First-principles data

Q: What does r²SCAN+rVV10 give for hexafluorobutadiene adsorbed on bare Ru(0001) (molecular adsorption, coverage 0.99 nm⁻²)?
A: The shortest bond length between an F atom of the adsorbate and an Ru atom of the surface is 2.24 Å, the shortest bond length between an C atom of the adsorbate and an Ru atom of the surface is 2.07 Å, the largest C-F bond length change, adsorbed minus free molecule is 0.168 Å and the largest adsorption-induced change in C-C bond length is 0.168 Å.